Calculated properties

Compound; Space group; Method; Result
orthorhombic K3InF4; Pmn2_1; r2SCAN; electron effective mass 1.10 m_e
orthorhombic CuFeAlO4; C222_1; HSE06; calculated band gap 3.28 eV
triclinic Li4MnNb2WO12; P1; HSE06; calculated band gap 3.21 eV
CaFeZn2H8; P-3; HSE06; calculated band gap 3.10 eV